Calculated properties

[DFT-r2SCAN] MgTaNb2 (Cmme): E_form = 0.05 eV/atom
[DFT-HSE06] Si5O(AsO4)6 (R-3): theoretical band-gap energy = 5.81 eV
[DFT-r2SCAN] AcPd2Pb (Pmma): B_0 = 71 GPa
[r2SCAN+rVV10] magnesium dodecaboride (Fm-3m): magnetic moment per atom = 0.00 μB per atom